Computed values

Within r2SCAN+rVV10, the reaction Zr(NEtMe)4 → Zr(NEtMe)3* + NEtMe* (dissociative adsorption) on uncovered TiN(100) surface (1.16 nm² cell) (remark: crowded by its periodic images; the saddle covers only a later part of the step) is found to have a d(Zr–N) at the TS (bond cleaved) of 3.56 Å and a lower bound on the imaginary vibrational wavenumber of the transition state of 113 1/cm.